{"formula": "Mo2V2Ta", "sg": "R-3m, no. 166", "xc": "r2SCAN", "minimum vanadium–molybdenum bond distance d_min [Å]": 2.63, "minimum tantalum–molybdenum bond distance d_min [Å]": 2.70}
{"formula": "URb3I2Br6", "sg": "C2/m, no. 12", "xc": "r²SCAN+U", "minimum uranium–bromine bond distance d_min [Å]": 2.69, "minimum rubidium–bromine bond distance d_min [Å]": 3.52, "minimum rubidium–iodine bond distance d_min [Å]": 3.56}
{"formula": "BaMnF4 (barium manganese fluoride)", "sg": "I4/mcm, no. 140", "xc": "r²SCAN+U", "minimum manganese–fluorine bond distance d_min [Å]": 2.05, "minimum barium–fluorine bond distance d_min [Å]": 2.65}
{"formula": "MgNi4Al8", "sg": "I4/mmm", "xc": "r2SCAN", "minimum nickel–aluminum bond distance d_min [Å]": 2.47, "minimum magnesium–aluminum bond distance d_min [Å]": 2.87}
{"formula": "Al2CuLaSi", "sg": "I4mm, no. 107", "xc": "r2SCAN", "minimum copper–silicon bond distance d_min [Å]": 2.37, "minimum copper–aluminum bond distance d_min [Å]": 2.46, "minimum lanthanum–silicon bond distance d_min [Å]": 3.14}
{"formula": "Y4GaC2Bi", "sg": "P-6m2, no. 187", "xc": "r2SCAN", "minimum yttrium–carbon bond distance d_min [Å]": 2.45, "minimum yttrium–gallium bond distance d_min [Å]": 3.18, "minimum yttrium–bismuth bond distance d_min [Å]": 3.38}
{"formula": "Y2LaP3", "sg": "Immm, no. 71", "xc": "r2SCAN", "minimum yttrium–phosphorus bond distance d_min [Å]": 2.84, "minimum lanthanum–phosphorus bond distance d_min [Å]": 2.92}
{"formula": "Ba2BN2Cl", "sg": "I4_132, no. 214", "xc": "r2SCAN", "minimum boron–nitrogen bond distance d_min [Å]": 1.34, "minimum barium–nitrogen bond distance d_min [Å]": 2.73, "minimum barium–chlorine bond distance d_min [Å]": 3.18}
{"formula": "AgYTeS", "sg": "P2_1, no. 4", "xc": "r²SCAN+rVV10", "minimum silver–sulfur bond distance d_min [Å]": 2.65, "minimum yttrium–sulfur bond distance d_min [Å]": 2.73, "minimum silver–tellurium bond distance d_min [Å]": 2.78}
{"formula": "Ir6MoTa", "sg": "P-6m2, no. 187", "xc": "r2SCAN", "Ir–Ir nearest-neighbor distance [Å]": 2.70, "minimum molybdenum–iridium bond distance d_min [Å]": 2.72, "minimum tantalum–iridium bond distance d_min [Å]": 2.74}
{"formula": "CrF5 (chromium pentafluoride)", "sg": "P2_1, no. 4", "xc": "r²SCAN+U+rVV10", "minimum chromium–fluorine bond distance d_min [Å]": 1.69}
{"formula": "SnPtCa2O6", "sg": "P2_1/c, no. 14", "xc": "r2SCAN", "minimum platinum–oxygen bond distance d_min [Å]": 2.03, "minimum tin–oxygen bond distance d_min [Å]": 2.06, "minimum calcium–oxygen bond distance d_min [Å]": 2.30}
{"formula": "ZrCrNa2Se4", "sg": "P2/m, no. 10", "xc": "r2SCAN", "minimum chromium–selenium bond distance d_min [Å]": 2.61, "minimum zirconium–selenium bond distance d_min [Å]": 2.67, "minimum sodium–selenium bond distance d_min [Å]": 2.94}
{"formula": "C28H24N4O14S6", "sg": "P-1, no. 2", "xc": "r²SCAN+rVV10", "minimum carbon–sulfur bond distance d_min [Å]": 1.76}
{"formula": "RhScPr2O6", "sg": "P2_1/c, no. 14", "xc": "r2SCAN", "minimum rhodium–oxygen bond distance d_min [Å]": 2.05, "minimum scandium–oxygen bond distance d_min [Å]": 2.07, "minimum praseodymium–oxygen bond distance d_min [Å]": 2.38}
{"formula": "Zn3Zr3C", "sg": "Fd-3m, no. 227", "xc": "r2SCAN", "minimum zirconium–carbon bond distance d_min [Å]": 2.30, "Zn–Zn nearest-neighbor distance [Å]": 2.61}
{"formula": "ZnRh5Ta4", "sg": "P4/mmm, no. 123", "xc": "r2SCAN", "minimum rhodium–zinc bond distance d_min [Å]": 2.61, "minimum tantalum–rhodium bond distance d_min [Å]": 2.72}
{"formula": "Zn3SrCs2F12", "sg": "R-3m, no. 166", "xc": "r2SCAN", "minimum zinc–fluorine bond distance d_min [Å]": 1.90, "minimum strontium–fluorine bond distance d_min [Å]": 2.46, "minimum cesium–fluorine bond distance d_min [Å]": 2.95}
{"formula": "ordered CaSn0.5Ge0.5", "sg": "Amm2, no. 38", "xc": "r2SCAN", "minimum tin–germanium bond distance d_min [Å]": 2.76, "minimum calcium–germanium bond distance d_min [Å]": 3.10}
{"formula": "ordered CsI0.25Cl0.75", "sg": "Cmmm, no. 65", "xc": "r²SCAN+rVV10", "minimum cesium–chlorine bond distance d_min [Å]": 3.42, "minimum cesium–iodine bond distance d_min [Å]": 3.70}
{"formula": "SnBiSr2O6", "sg": "P2_1/c, no. 14", "xc": "r2SCAN", "minimum tin–oxygen bond distance d_min [Å]": 2.07, "minimum bismuth–oxygen bond distance d_min [Å]": 2.21, "minimum strontium–oxygen bond distance d_min [Å]": 2.52}
{"formula": "SnAu6CuBa2", "sg": "C2/m, no. 12", "xc": "r2SCAN", "minimum copper–gold bond distance d_min [Å]": 2.52, "minimum gold–tin bond distance d_min [Å]": 2.71, "minimum barium–gold bond distance d_min [Å]": 3.50}
{"formula": "Al5Fe4W", "sg": "P4/mmm, no. 123", "xc": "r2SCAN", "minimum iron–aluminum bond distance d_min [Å]": 2.61, "W–W nearest-neighbor distance [Å]": 2.65}
{"formula": "Ni2CoV", "sg": "I-4m2, no. 119", "xc": "r2SCAN", "minimum cobalt–nickel bond distance d_min [Å]": 2.49, "minimum vanadium–cobalt bond distance d_min [Å]": 2.49, "minimum vanadium–nickel bond distance d_min [Å]": 2.49}
{"formula": "K7SrY2B15O30", "sg": "R32", "xc": "r2SCAN", "minimum boron–oxygen bond distance d_min [Å]": 1.33, "minimum yttrium–oxygen bond distance d_min [Å]": 2.21, "minimum strontium–oxygen bond distance d_min [Å]": 2.53, "minimum potassium–oxygen bond distance d_min [Å]": 2.73}
{"formula": "TiPtZn", "sg": "P-3m1", "xc": "r2SCAN", "minimum titanium–platinum bond distance d_min [Å]": 2.57, "Zn–Zn nearest-neighbor distance [Å]": 2.70}
{"formula": "Sc2HBr3", "sg": "C2/m, no. 12", "xc": "r²SCAN+rVV10", "minimum scandium–hydrogen bond distance d_min [Å]": 2.04, "minimum scandium–bromine bond distance d_min [Å]": 2.64}
{"formula": "DyP5", "sg": "P2_1/m, no. 11", "xc": "r2SCAN", "P–P nearest-neighbor distance [Å]": 2.16, "minimum dysprosium–phosphorus bond distance d_min [Å]": 2.93}
{"formula": "CrBa2Se4", "sg": "Pnma, no. 62", "xc": "r²SCAN+rVV10", "minimum chromium–selenium bond distance d_min [Å]": 2.27, "minimum barium–selenium bond distance d_min [Å]": 3.22}
{"formula": "Ba8Ag5Au", "sg": "I-4", "xc": "r2SCAN", "minimum barium–gold bond distance d_min [Å]": 3.30, "minimum barium–silver bond distance d_min [Å]": 3.35}
{"formula": "Ga2VNb", "sg": "P4/mmm, no. 123", "xc": "r2SCAN", "Ga–Ga nearest-neighbor distance [Å]": 2.74, "minimum niobium–vanadium bond distance d_min [Å]": 2.74}
{"formula": "Sn3In2Rh6B2", "sg": "P-62m, no. 189", "xc": "r2SCAN", "minimum rhodium–boron bond distance d_min [Å]": 2.16, "minimum tin–boron bond distance d_min [Å]": 2.67, "minimum rhodium–indium bond distance d_min [Å]": 2.88}